r2SCAN+rVV10 predicts that K2W7S16 [Pc] has an average volume per atom of 25 Å³ per atom.

PBEsol gives CsLuAu2Sb2 [P63/mmc] a computed E_gap of 0.0 eV.